First-principles data

Formula	Space group	System	Method	Remark	Specific surface energy [J/m²]
tetragonal FeCuAl	P4/nmm	(100) surface, 7.3 Å film	rVV10	doubtful: it includes the strain energy of another functional's geometry	2.11
tetragonal TiVAs	P4/nmm	(100) surface, 7.1 Å film	PBEsol	-	2.21
Y2C electride	R-3m	(11-20) surface, 7.1 Å film	LDA	-	1.44
tetragonal Ti2Ga3	P4/m	(100) surface, 21.7 Å film	PBEsol	-	1.76
tetragonal YCo2Si2	I4/mmm	(100) surface, 7.7 Å film	MS-B86bl	doubtful: it includes the strain energy of another functional's geometry	2.30
tetragonal IrCoGe2	P4/mmm	(110) surface, 4.1 Å film	vdW-DF2	doubtful: it includes the strain energy of another functional's geometry	0.04
hexagonal InBiO2	P6_3/mmc	(10-10) surface, 8.7 Å film	PBEsol	-	0.71
CsBaIrH6	F-43m	(110) surface, 11.7 Å film	PBEsol	-	0.22
Ti3Pt3Ge2Si	Imm2	(100) surface, 8.3 Å film	r2SCAN+SOC	doubtful: it includes the strain energy of another functional's geometry	2.17
monoclinic RuAsSe	P2_1	(100) surface, 11.2 Å film	PBEsol	-	1.05
orthorhombic Pd4Ge	Cmmm	(100) surface, 4.0 Å film	r²SCAN	-	1.38
hexagonal La6RhSn2	P-62m	(10-10) surface, 7.3 Å film	r²SCAN	-	0.88
La3P2S	P-3m1	(11-20) surface, 10.5 Å film	TM	doubtful: it includes the strain energy of another functional's geometry	1.32
tetragonal Na2InGaSe4	I-4	(100) surface, 10.1 Å film	r2SCAN+D3(BJ)-ATM+SOC	doubtful: it includes the strain energy of another functional's geometry	0.54
orthorhombic In5PAs4	Imm2	(100) surface, 4.3 Å film	WC	doubtful: it includes the strain energy of another functional's geometry	0.49
Ru4FeGa5	P4/mmm	(101) surface, 11.7 Å film	PET-OMat-S (machine-learned potential)	-	1.95
monoclinic Ba4PI5	C2/m	(010) surface, 9.7 Å film	PBEsol	-	0.32
tetragonal TaRu5Si4	P4/mmm	(110) surface, 8.2 Å film	vdW-DF-C09	doubtful: it includes the strain energy of another functional's geometry	2.56
hexagonal La2Cu6P3	P-62m	(10-10) surface, 6.2 Å film	LDA	doubtful: it includes the strain energy of another functional's geometry	1.18
orthorhombic Na3Ca2BiO6	Fddd	(001) surface, 10.0 Å film	HSE06	-	0.97
orthorhombic Ca4AuSnN2	Amm2	(010) surface, 8.7 Å film	BEEF-vdW	doubtful: it includes the strain energy of another functional's geometry	1.05
Rh2B	Pnnm	(001) surface, 4.7 Å film	HISS+SOC	doubtful: it includes the strain energy of another functional's geometry	2.80
tetragonal HgZnO2	I-42d	(110) surface, 7.0 Å film	PET-OMAD-S (machine-learned potential)	-	0.49
monoclinic NaHgSe	C2/m	(010) surface, 10.7 Å film	LDA	doubtful: it includes the strain energy of another functional's geometry	0.29